DFT results

DFT (r2SCAN) predicts that lead niobium tin oxide (Pb₃Nb₂SnO₉) [Cm, no. 8] has a mass per unit volume of 7.794 g/cm3, an avg. NN distance rNN of 2.054 Å, a lattice constant a of 10.58 Å, a lattice parameter b of 5.677 Å, a unit cell dimension c of 7.711 Å and an angle between the a and c axes of the conventional cell of 100.2 deg.
DFT (PBE) gives iron hafnium oxide (FeHfO₃) [R-3, no. 148] (remark: doubtful) a density of states within about 0.2 eV of the Fermi energy of 0.387 states/eV per atom and a spin polarization near EF of -100 %.